DFT results

hydroxylated hexagonal La2O3(0001) surface with 10.0 OH/nm², band of the bend of OH bonded to Hf and two La (the 2nd highest in wavenumber of 3 such; one mode per cell) at the reacting site before the step O-H* + O-HfCl3* → (O)2HfCl2* + HCl (earlier: HfCl4 binds at O-H and loses Cl as HCl), slab model with a cell area of 1.2 nm² | rev-vdW-DF2 (remark: such values missed their lab check in r2SCAN+rVV10; one of several forms of this termination) | harmonic vibrational frequency 782 cm^-1
β-Si3N4(0001) with 6.0 NH2/nm² and 6.0 NH/nm², band of the Hf-N stretch of NH2 bonded to Hf (the higher in wavenumber of 2 such; one mode per cell) at the reacting site after the step N-HfCl2(NH2)* + NH3 → N-HfCl(NH2)2* + HCl (earlier: HfCl4 binds at N-H and loses Cl as HCl, then NH3 replaces the grafted group's Cl with NH2, releasing HCl), slab model with a cell area of 1.5 nm² | PBEsol (remark: such values missed their lab check in r2SCAN+rVV10; the product may have lower forms; less sure, as it couples to atoms that were held) | harmonic vibrational frequency 535 cm^-1
α-quartz SiO2(0001) with 9.7 geminal SiOH/nm², band of the bend of OH bonded to Si (mixed with the antisymmetric Si-O stretch of OH bonded to Si; 6 modes per cell) at the reacting site before the step O-H* + HfCl4 → O-HfCl3* + HCl, slab model with a cell area of 1.4 nm² | r2SCAN+rVV10 (remark: such values missed their lab check in r2SCAN+rVV10) | harmonic freq. (intensity-weighted avg.) 1040 cm^-1 | harmonic frequency with H replaced by D 782 cm^-1
wurtzite ZnO, defect pair of Ag incorporated on the Zn sublattice and the Li interstitial, charge 0, Cs symmetry, local vibrational mode: the 6th highest of 6, mostly of atoms other than the defect's Li, in a phonon gap | r2SCAN (remark: its lab check passed, but had no case like this) | harmonic frequency 314 cm^-1 | harmonic vibrational wavenumber after ⁷Li → ⁶Li substitution of the defect Li atom 314 cm^-1 | harmonic vibrational frequency with ¹⁸O substituted for ¹⁶O at an O site 1.82 Å from the defect Li atom 304 cm^-1
clean Mo(110) surface, band of the skeletal bend at CH bonded to two C and two Mo (mixed with the skeletal bend at CH bonded to two C and Mo; the lower in wavenumber of 2 such; one mode per cell) at the reacting site after the step C5H5* → C5H4* + H* (earlier: Cp is adsorbed alone), slab model with a cell area of 1.1 nm² | rev-vdW-DF2 (remark: such values missed their lab check in r2SCAN+rVV10; the product may have lower forms) | harmonic vibrational frequency 564 cm^-1
wurtzite GaN (P63mc), defect pair of Si incorporated on the Ga sublattice and Zn incorporated on the Ga sublattice, charge 0, C1 symmetry, local vibrational mode: the 3rd highest of 8, mainly a stretch of N-Si | PBEsol at r2SCAN's lattice (remark: may lie within the host's longitudinal optical band) | harmonic frequency 747 cm^-1
otherwise hydrogen-covered silicon (110) face, band of the bend of SiH bonded to three Si (2 modes per cell) at the reacting site after the step Cl* + H* → HCl(g) (at two top atoms that face each other across a trough (Ge-Cl and Ge-H)), slab model with a cell area of 1.3 nm² | rev-vdW-DF2 (remark: the product may have lower forms) | harmonic freq. (intensity-weighted avg.) 596 cm^-1
Ge(100)-2×1 saturated with one OH and one H per dimer (OH groups aligned on one side of the row), band of the O-H stretch of weakly hydrogen-bonded OH bonded to Ge (one mode per cell) at the reacting site after the step O-H* + HfCl4 → O-HfCl3* + HCl, slab model with a cell area of 1.3 nm² | r2SCAN+rVV10 (remark: the product may have lower forms) | harmonic vibrational frequency 3702 cm^-1 | harmonic frequency with H replaced by D 2695 cm^-1
amorphous InGaZnO4 with 6.9 OH/nm², band of the symmetric Si-H stretch of SiH2 bonded to two O (one mode per cell) at the reacting site after the step O-SiH3* + H2O → O-SiH2(OH)* + H2 (earlier: SiH3(NiPr2) binds at O-H and loses NiPr2 as HNiPr2), slab model with a cell area of 1.2 nm² | rev-vdW-DF2 (remark: such values missed their lab check in r2SCAN+rVV10; one small patch, and a learned potential made the glass; the product may have lower forms) | harmonic vibrational frequency 2091 cm^-1
hydroxylated α-Al2O3(0001) with a bridging OH density of 15.3 nm⁻², band of the symmetric Al-O stretch of OH bonded to two Al (one mode per cell) at the reacting site after the step O-H* + (O)2HfCl2* → (O)3HfCl* + HCl (earlier: HfCl4 binds at O-H and loses Cl as HCl, then the grafted group loses Cl as HCl to another O-H), slab model with a cell area of 1.4 nm² | r2SCAN+rVV10 (remark: such values missed their lab check in r2SCAN+rVV10; the product may have lower forms; less sure, as it couples to atoms that were held) | harmonic vibrational frequency 648 cm^-1
clean Ir(111) surface, band of the rock of CH3 bonded to N (the 2nd highest in wavenumber of 3 such; one mode per cell) at the reacting site after the step SiMe3* → SiMe2* + Me* (earlier: SiMe3(NMe2) dissociates at its bond to NMe2), slab model with a cell area of 1.0 nm² | PBEsol (remark: such values missed their lab check in r2SCAN+rVV10; the product may have lower forms) | harmonic vibrational frequency 1075 cm^-1
bixbyite In2O3 (Ia-3), defect pair of Si incorporated on the In sublattice and Ti incorporated on the In sublattice, charge +2, C1 symmetry, local vibrational mode: the highest of 5 found about its light atoms, mainly a stretch of O-Si | HSE06 at r2SCAN's lattice (remark: its lab check passed, but had no case like this) | harmonic frequency 793 cm^-1
AlN(10-10) fully covered with Al–NH2 and N–H groups (one adsorbate per top-layer Al or N), band of the antisymmetric Si-C stretch of CH3 bonded to Si (mixed with the rock of CH3 bonded to Si; 2 modes per cell) at the reacting site after the step N-H* + SiMe3(NMe2) → N-SiMe3* + HNMe2, slab model with a cell area of 0.9 nm² | PBEsol (remark: the product may have lower forms) | harmonic freq. (intensity-weighted avg.) 657 cm^-1
hydroxylated monoclinic ZrO2(001), with 7.5 bridging OH per nm², band of the antisymmetric Zr-O stretch of OH bonded to two Zr (2 modes per cell) at the reacting site after the step O-H* + HfCl4 → O-HfCl3* + HCl, 1.1 nm² cell | PBEsol (remark: such values missed their lab check in r2SCAN+rVV10; the product may have lower forms; less sure, as it couples to atoms that were held) | harmonic freq. (intensity-weighted avg.) 521 cm^-1
ferroelectric orthorhombic HfO2, defect pair of Si incorporated on the Hf sublattice and interstitial O, charge 0, C1 symmetry, local vibrational mode: the only one, mainly a stretch of O-O | HSE06 at r2SCAN's lattice (remark: its lab check passed, but had no case like this; the structure may be metastable in r2SCAN) | harmonic frequency 1120 cm^-1
alpha-SnO (P4/nmm), vacancy of Sn next to interstitial H, charge -1, C1 but nearly Cs symmetry, local vibrational mode: the highest of 3, mainly a stretch of O-H | HSE06 at r2SCAN's lattice | harmonic frequency 3734 cm^-1
zinc-blende GaSb (F-43m), interstitial H next to interstitial H, charge 0, C1 but nearly Cs symmetry, local vibrational mode: the 2nd highest of 4, mainly a rattling of the whole H2 molecule | r2SCAN (remark: less sure, as it changed much with one k-point) | harmonic frequency 608 cm^-1 | wavenumber ν̃ in the harmonic approximation for ²H on both H sites of the defect 432 cm^-1